Calculations on the Fe(i) defect in AlSb (defect charge +1, spin moment 3 μ_B, concentration 1·10²⁰ cm⁻³, neglecting scattering by free electrons and holes) with r²SCAN + T-matrix and Boltzmann transport (remark: this method missed its lab check on dopants that give free carriers; the defect's scattering is probably a little low; leaves out scattering by the defect's spin or reorientation) yield a mean phonon-defect scattering rate τ⁻¹ at a frequency of 0.5 THz of 0.042 ns⁻¹, a mean phonon-defect scattering rate τ⁻¹ at a frequency of 1 THz of 1.3 ns⁻¹, a mean phonon-defect scattering rate τ⁻¹ at a frequency of 1.5 THz of 45 ns⁻¹, a mean phonon-defect scattering rate τ⁻¹ at a frequency of 2 THz of 38 ns⁻¹ and a mean phonon-defect scattering rate τ⁻¹ at a frequency of 3 THz of 27 ns⁻¹.
With PW6B95-D3(BJ)//ωB97X-D3(BJ), we obtain for the reactant complex for gas-phase oxidative addition of SiHCl3 to RhCl(CO)2 to give RhH(SiCl3)Cl(CO)2 (spin singlet) (remark: not checked against measurements) an enthalpy relative to the separated reactants at 298 K of -60.6 kJ mol⁻¹.
Calculations on the Cl(Te) defect in Mg3CdTe4 (P-43m, No. 215) (ordered phase of the alloy) with DD-RSH-CAM (remark: spin-orbit coupling matters here, and is left out; this method missed its lab check) yield a (+/-) defect level above the top of the valence band of 2.70 eV and a (+/-) defect level below the bottom of the conduction band of 0.66 eV.
Calculations on an O atom (bonded to 1 Ga and 2 Zn; 3.36 Å from the defect) at an O vacancy holding one H (charge +1; as H on metal; the missing O was bonded to 4 Zn; nearest metals Zn at 1.8 Å, Zn at 2.1 Å, Zn at 2.7 Å, Zn at 2.8 Å and Ga at 3.5 Å) in In-Ga-Zn oxide (amorphous, 1:3:6 metal atomic ratio) with r2SCAN meta-GGA (remark: not checked against measurements; a learned potential made the glass; without the cell's charged background, about 0.2 eV higher per unit of positive charge; with the core hole its sign may differ) yield an initial-state O 1s core-level binding energy shift relative to the O average in the defect-free film of -0.32 eV and a defect-induced initial-state shift in the O 1s binding energy of the same atom of 0.13 eV.
With HSE06 on r²SCAN geometries, we obtain for a Zn atom (bonded to 4 O; 2.48 Å from the defect) at interstitial H (charge +1; as a hydroxyl; nearest metals Zn at 2.3 Å, Zn at 2.5 Å, Zn at 2.5 Å, Zn at 2.6 Å and Ga at 2.8 Å) in In-Ga-Zn oxide (amorphous, 2:1:3 metal atomic ratio) (remark: such values missed their lab check; a learned potential made the glass) a ⁶⁷Zn quadrupole coupling constant (C_Q) of 27.1 MHz.
With r2SCAN meta-GGA, we obtain for a Ga atom (bonded to 4 O; 3.77 Å from the defect) at an O vacancy (charge 0; the missing O was bonded to 1 Ga and 3 Zn; nearest metals Zn at 1.5 Å, Ga at 1.7 Å, Zn at 2.2 Å, Zn at 2.2 Å and Zn at 3.3 Å) in amorphous oxide of Ga and Zn in the atomic ratio 1:2 (remark: not checked against measurements; a learned potential made the glass; with the core hole its sign may differ) an initial-state Ga 1s core-level binding energy shift relative to the Ga average in the defect-free film of 0.11 eV and a defect-induced initial-state shift in the Ga 1s binding energy of the same atom of 0.17 eV.
Calculations on an O atom (bonded to 2 In and 2 Ga; to 2 In and 1 Ga without the defect; 3.77 Å from the defect) at an O vacancy (charge +2; the missing O was bonded to 3 In and 1 Ga; nearest metals In at 2.3 Å, In at 2.3 Å, Ga at 2.5 Å, In at 2.9 Å and Ga at 3.6 Å) in amorphous oxide of In and Ga in the atomic ratio 1:2 with LAK on r²SCAN geometries (remark: such values missed their lab check; a learned potential made the glass; includes a lasting rearrangement of the glass) yield a ¹⁷O NMR quadrupolar coupling parameter C_Q of 2.92 MHz.
With PW6B95-D3(BJ)//ωB97X-D3(BJ), we obtain for a ligand-exchange intermediate for IrCl3(g) + AlI3(g) → IrCl2I(g) + AlClI2(g) (triplet electronic state, with both the bonds the reaction breaks and those it forms) (remark: not checked against measurements; strong spin-orbit coupling is left out) an enthalpy relative to the separated reactants at 298 K of -199.5 kJ mol⁻¹.
Calculations on the reaction Te-O + NH3 → Te-NH2 + H-O of one molecule with one Te-O bond in amorphous phase of TeO2 (transition state for attack on a representative 1.99 Å Te–O bond, attacked Te coordinated by 4 O, leaving O by 2 Te at 126° to that bond) with r²SCAN+rVV10 (remark: a learned potential made the glass; a higher saddle may lie on the way) yield a Bader charge on Te at the site of attack of 2.27 e, an atoms-in-molecules (AIM) net charge of the leaving oxygen of -1.17 e, a Bader charge of the nitrogen from the molecule of -1.33 e and a partial charge (Bader) on the transferred H of 0.58 e.
With harmonic transition-state theory on rev-vdW-DF2, we obtain for the reaction Al(N(CH3)2)3* → Al(N(CH3)2)2* + N(CH3)2* on Al/Ni-terminated NiAl(110) precovered with 3.7 PF3 per nm² (1.64 nm² cell) (remark: this method missed its lab check on clean surfaces' barriers; may be too fast, as any rise to the separated fragments isn't counted) a log10 of the reactive sticking coefficient at 300 °C, neglecting site blocking by the layer of -5.1.
With r²SCAN with half a core hole, we obtain for an O atom (of a hydroxyl; neighbours Ga at 1.87 Å (which has 4 O), Ga at 2.22 Å (5 O); H at 0.969 Å; 0.97 Å from the defect) at interstitial H (charge +1; as a hydroxyl; nearest metals Ga at 2.4 Å, Ga at 2.7 Å, Ga at 3.1 Å, Ga at 3.3 Å and Ga at 3.3 Å) in Ga2O3 (amorphous) (remark: such values missed their lab check; a learned potential made the glass) an O K-edge onset energy relative to that of the same atom in the defect-free cell of 1.63 eV and an O K-edge XAS centroid shift vs. the same atom in the defect-free structure of 1.12 eV.
Calculations on Si-O cleavage in Si(CH2CH2CF3)(OH)2-OSiH3, a model cluster for a low-k film or a monolayer of silane, by HF(aq) accompanied by H3O⁺ (3 additional explicit water molecules, 1 M preassociated etchant, associative pathway) with r²SCAN-D4/SMD//B3LYP-D4 (remark: this method missed its lab check; in ωB97M-V/SMD it lies below a neighboring minimum, so is no barrier from that side) yield a TS3 free energy referenced to the free reactants (H transfer, 25 °C) of 48.0 kJ mol⁻¹.
With rev-vdW-DF2//r²SCAN+rVV10, we obtain for Hf(NMe2)4 adsorbed on 4H-SiC(000-1), with one H on each top C atom (adsorbed without dissociation, 1.02/nm²) (remark: not checked against measurements) an adsorption energy, negative when adsorption is favourable of -0.66 eV.
With rev-vdW-DF2, we obtain for the band of the symmetric C-H stretch of CH3 bonded to three Ru (one mode per cell) at the reacting site after the step OMe* → O* + CH3* (earlier: OMe is adsorbed alone) on bare Ru(0001) surface (A_cell = 1.0 nm²) (remark: not checked against measurements; the product may have lower forms) an I_IR per cell (E ⊥ surface) of 0.1 km/mol.
With LAK on r²SCAN geometries, we obtain for a Zn atom (bonded to 5 O at 1.95 to 2.33 Å) in amorphous In-Ga-Zn oxide (In:Ga:Zn = 1:3:2) (defect-free, quenched sample 6) (remark: such values missed their lab check; a learned potential made the glass) a ⁶⁷Zn quadrupole coupling constant (C_Q) of 21.6 MHz.
With ωB97M-V/SMD//B3LYP-D4 with 12 explicit outer waters plus a DLPNO-CCSD(T) correction found without them, we obtain for the aqueous equilibrium [Au(C3H4N2)(H2O)3]³⁺ + C3H4N2 ⇌ [Au(C3H4N2)2(H2O)2]³⁺ + H2O (ligand, in any protonation state: imidazole) (remark: the same calculation in ωB97M-V/SMD missed its lab check; the method's mean absolute error on like measurements is 2.3 log units) a log10 K_assoc at T = 25 °C of 13.0.